Calculated properties

Task: estimate the HSE06-D3(BJ)//r²SCAN+rVV10 result for the etch step (*Ge)GeF3 + H2O(g) → *GeH + GeF3(OH)(g) (H2O breaking the last Ge-Ge back bond) on H-Ge(111) surface with each top Ge atom singly terminated (lateral cell size: 1.25 nm²) (remark: not checked against measurements).
Answer: adsorption energy before reaction (negative if bound) -0.27 eV, reaction energy (from the separated reactants to the separated products) 0.80 eV, reaction energy (from the separated reactants to the adsorbed products, before desorption) 0.50 eV and desorption energy of the gaseous product 0.30 eV

Task: estimate the r2SCAN meta-GGA result for θ-CuAl2 with Ru substituted on Al sites at the (112)[1-10] symmetric tilt grain boundary (areal solute density 1/0.83 nm⁻²) (remark: not checked against measurements; a lower, rearranged form isn't counted; the fracture surfaces are metastable).
Answer: free-surface segregation energy from a substitutional site in bulk CuAl2 (negative if bound) (solute left where the cleavage finds it) 0.12 eV

Q: What does r2SCAN meta-GGA give for a Zn atom (bonded to 5 O; to 4 O without the defect; 3.82 Å from the defect) at interstitial H (charge -1; as H on metal; nearest metals Ga at 1.6 Å, Zn at 1.7 Å, Zn at 2.8 Å, Ga at 3.1 Å and Zn at 3.4 Å) in amorphous oxide of Ga and Zn in the atomic ratio 1:2 (remark: such values missed their lab check; a learned potential made the glass; usually not the lowest form at this charge; includes a lasting rearrangement of the glass)?
A: The quadrupole coupling C_Q of ⁶⁷Zn is 18.1 MHz and the field-gradient asymmetry η is 0.37.

Q: What does optB88-vdW//rev-vdW-DF2 give for the reaction Ir(EtCp)(chd)* → Ir(cyclo[CH2CHCHCHCHCH])(EtCp)* + H* on Ir(111) precovered with 5.0 O per nm² (1.61 nm² cell, chd: 1,3-cyclohexadiene) (remark: the same calculation in rev-vdW-DF2 missed its lab check on clean surfaces' barriers; any barrier to entering the layer is left out)?
A: The energy of the transition state relative to the gas-phase reactant is -0.98 eV.

Task: estimate the RPBE on r²SCAN geometries result for titanium diffusing by the vacancy mechanism in ZrC in No. 225 (Zr-site species + V_Zr pair, chemical-potential range cut off by elemental precipitation or spontaneous vacancies, stability against other compounds not imposed) (remark: the same calculation in r2SCAN missed its lab check; a lower path may be missing; diffusion in real samples may be far faster).
Answer: activation energy of diffusion with equilibrium vacancies (Zr-rich) 10.99 eV and activation energy of diffusion with equilibrium vacancies (C-rich) 10.11 eV

Task: estimate the B3LYP-D4/C-PCM result for Si–N scission in SiCN by F⁻(aq) with NH4⁺(aq) (cluster model: Si(CH3)(OH)2-NHSiH3) (associative route in 1 M pre-associated etchant with 3 extra explicit solvent waters) (remark: this method missed its lab check; ωB97M-V's Si-N barriers are far below those from measured etch rates).
Answer: Gibbs energy rise at 25 °C (between the two points that set ωB97M-V's barrier) 75.8 kJ/mol

Q: What does r2SCAN meta-GGA give for an O atom (bonded to 3 Ga; 2.99 Å from the defect) at an O vacancy (charge 0; the missing O was bonded to 3 Ga; nearest metals Ga at 1.4 Å, Ga at 1.6 Å, Ga at 2.8 Å, Ga at 3.2 Å and Ga at 3.4 Å) in amorphous oxide of In and Ga in the atomic ratio 1:5 (remark: not checked against measurements; a learned potential made the glass; with the core hole its sign may differ)?
A: The initial-state O 1s binding-energy shift (relative to its element's mean in the defect-free film) is 0.43 eV and the initial-state O 1s binding-energy shift (relative to the same atom without the defect) is 0.12 eV.

Q: What does r2SCAN meta-GGA give for tetragonal (P42/nmc) ZrO2 with Al on 12.5% of the cation sites and compensating vacancies on 3.12% of the O sites (clamped to the polar phase's (111) plane at -2% biaxial strain, in its own lowest orientation, one quasi-random Zr28Al4O62 cell) (remark: the same calculation in r2SCAN+rVV10 missed its lab check; the tetragonal cell is distorted, and is tetragonal only on average)?
A: The energy relative to the antipolar Pbca film is -89.0 meV per formula unit.

Task: estimate the harmonic transition-state theory on optB88-vdW//rev-vdW-DF2 result for WCl* dissociation into W* and Cl* on O-precovered, Si-terminated tetragonal WSi2(112) (14.5 O/nm²) (periodic surface cell of 1.24 square nanometres) (remark: the same calculation in rev-vdW-DF2 missed its lab check on clean surfaces' barriers; the surface itself rearranges; the layer rearranges into a higher form than its reference, and a lower one may exist; the layer has a lower arrangement that the search missed; the barrier may be too high, as the path starts above the reactants' lowest state; may include a further rebuilding of the surface; no saddle, and the path may rise further).
Answer: log10 of the forward rate constant in s⁻¹ (200 °C) 1.9, log10 of the forward rate constant in s⁻¹ (300 °C) 3.7 and log10 of the forward rate constant in s⁻¹ (400 °C) 5.0

Q: What does rev-vdW-DF2 give for Sc-terminated ScSi(010) with one Si atom 0.4 Å below the surface replaced by Ge (in the c < a < b setting) (remark: run without spin, though it may be magnetic)?
A: The height of Ge above the clean surface's top atoms is -0.25 Å, the displacement of Ge from the lattice site is 0.15 Å, the distance from Ge to the nearest Si is 2.59 Å, the distance from Ge to the nearest Sc is 2.74 Å, the Bader charge of Ge is -1.26 e and the largest displacement of a host atom is 0.03 Å.

Task: estimate the HSE06 hybrid DFT result for the (B_Si–Sn_Si) defect complex in alpha-quartz SiO2 (energetically preferred configuration in each charge state) (remark: the supercell may bias an open shell's anisotropy; not checked against measurements).
Answer: transition level above the valence band top at a hydrostatic volume change of -1.5% (0/-1) 1.957 eV, transition level above the valence band top at a hydrostatic volume change of +1.5% (0/-1) 1.958 eV, transition level above the valence band top at -2% biaxial strain in the (001) plane (0/-1) 2.022 eV, transition level above the valence band top at +2% biaxial strain in the (001) plane (0/-1) 1.883 eV, transition level above the valence band top at -1% strain under uniaxial stress along [100] in the most favourable orientation (0/-1) 1.969 eV and transition level above the valence band top at +1% strain under uniaxial stress along [100] in the most favourable orientation (0/-1) 1.936 eV

Task: estimate the HSE06 hybrid DFT result for the (V_O + Cl) complex near the SiO2/Si0.75Ge0.25(001) interface with Si0.75Ge0.25 coherently strained to Si (0.3 Å deep in Si0.75Ge0.25, measured from interface 1) (remark: one site in one model).
Answer: net spin moment (charge state +1) 0.00 μB, length of the Cl atom's shortest bond, to Si (charge state +1) 2.215 Å and intrinsic atomic orbital (IAO) charge of the Cl atom (charge state +1) -0.10 e

Task: estimate the HSE06 hybrid DFT result for Mg on C's site in 3C-SiC in F-43m (neutral, Mg relaxed off the site, like an interstitial beside a vacancy) (remark: from a small supercell, whose images affect the defect strongly).
Answer: distance from Mg to C (the 3 nearest C among the neighbors of Mg and of its starting site) 2.10 Å, stretching force constant between Mg and C (the 3 nearest C among the neighbors of Mg and of its starting site) 5.6 eV/Å², distance from Mg to Si (the 3 nearest Si among the neighbors of Mg and of its starting site) 2.26 Å, stretching force constant between Mg and Si (the 3 nearest Si among the neighbors of Mg and of its starting site) 12.1 eV/Å², distance from Mg to Si (the 4th nearest Si among the neighbors of Mg and of its starting site) 2.77 Å and stretching force constant between Mg and Si (the 4th nearest Si among the neighbors of Mg and of its starting site) 2.0 eV/Å²

Q: What does rev-vdW-DF2 give for the reaction Al(N(CH3)2)(Cp)* → Al(N(CH3)2)* + (Cp)* on Al-terminated Ni2Al3(10-11) (remark: this method puts whole depositions too far uphill)?
A: The reaction energy (each species adsorbed separately) is -0.28 eV.

Q: What does TASK on r²SCAN geometries give for O-doped 3C-SiC (F-43m) with 3.12% of the C sites substituted (1.5×10²¹ cm⁻³) (non-SOC calculation, ordered array of charge-neutral dopants, undoped r2SCAN cell parameters, dopant point group 3m) (remark: not checked against measurements; another form is close in energy, and other methods may prefer it)?
A: The dopant scattering potential for electrons (rms matrix element times cell volume, between states 1.44 Å⁻¹ apart and 0.00 eV from the band edge) is 150 eV Å³.

Q: What does PBE0-D3(BJ) on r²SCAN+rVV10 geometries give for the reaction Sr-O + HCl → Sr-Cl + H-O of one molecule with one Sr-O bond in SrTiO3 in non-crystalline form (bond length 2.44 Å, site chosen for a low product, attacked atom Sr (7 O), leaving atom O (1 Ti, 3 Sr, at 100°, 105° and 111° to the bond)) (remark: the same calculation in r2SCAN+rVV10 missed its lab check on reaction energies; a learned potential made the glass; other bonds change too; the search is unsure in glasses with a metal; the molecule splits at another bond first; the attacked bond doesn't fully break)?
A: The reaction energy (from the free gas and the empty glass, negative if favourable) is -2.13 eV.